compound; symmetry; theory; reflectance at a wavelength of 450 nm [%]; reflectance at a wavelength of 550 nm [%]; reflectance at a wavelength of 633 nm [%]; reflectance at a wavelength of 650 nm [%]
MgIr4Ge6; I-42m; DFT (r2SCAN); 45; 39; 39; 39